InP2N3 (P6/mmm); rev-vdW-DF2; density of states within about 0.4 eV of the Fermi level: 0.220 states/eV per atom
AgAlSeTe (Cc), -3.6% biaxial strain in the (001) plane; DFT-PBE; energy relative to the unstrained cell: 11.85 meV/atom; mean in-plane stress, positive in tension: -1.911 GPa
ZrTi2N3 (P-3m1), +1.5% biaxial strain in the (10-10) plane; DFT-PBEsol; density of states within about 0.2 eV of the Fermi level: 0.373 states/eV per atom; energy relative to the unstrained cell: 7.627 meV/atom; mean in-plane stress, positive in tension: 8.017 GPa
PbCdSe2 (R3m); HSE06@PBE; calculated band gap: 1.7 eV
La2YLuO6 (P3m1), -0.5% uniaxial strain along [0001]; MACE-MPA-0 (machine-learned potential); volume: 15 Å³/atom
Rb3NbTe4 (I-42m); DFT-PBE (remark: doubtful); hole mass (harmonic mean over directions): 2.612 m_e
Ni3Pd (Fm-3m), at 2 GPa; DFT-PBEsol; density of states within about 0.2 eV of the Fermi level: 1.635 states/eV per atom; spin polarisation near the Fermi level: -67.71 %; largest spin moment on one atom: 0.697 μB
rock-salt PbTe (Fm-3m), -1.5% biaxial strain in the (110) plane, other dimensions held; GW (G0W0@PBE); calculated band gap: 1.0 eV; vs lab value: unstrained PbTe (NaCl type, Fm-3m): band gap = 0.29 eV (at L)
Hf3TiN4 (Pm-3m); TPSS; density of states within about 0.2 eV of the Fermi level: 0.378 states/eV per atom
TiMoN2O2 (C2/m), +1% biaxial strain in the (010) plane; DFT-PBEsol; calculated smallest direct gap: 1.584 eV
In2GaSb3 (Cm); MACE-MPA-0 (machine-learned potential) (remark: without LO-TO splitting); highest zone-center phonon frequency: 193 cm-1
silicon-XII; PET-OMat-S (machine-learned potential); transverse speed of sound in a polycrystal: 4.643 km/s; elastic Debye temperature: 580.4 K; vs lab value: Si (Fd-3m): transverse speed of sound = 5.84 km/s (approximate); Si (diamond, Fd-3m): Debye temperature = 650 K
RbLaTiO4 (I4mm); DFT-PBEsol; volume: 16 Å³/atom
CaF2 (Fm-3m), +1% uniaxial strain along [001], other dimensions held; MACE-MPA-0 (machine-learned potential); energy relative to the unstrained cell: 0.604 meV/atom; uniaxial stress, positive in tension: 1.362 GPa
Mn2OSe (P-4m2), -1% biaxial strain in the (001) plane; rVV10+U; calculated smallest direct gap: 1.182 eV
lanthanum copper oxyselenide (P4/nmm), +2% biaxial strain in the (001) plane; PET-MAD-S 1.6 (machine-learned potential); energy relative to the unstrained cell: 5.301 meV/atom; mean in-plane stress, positive in tension: 2.248 GPa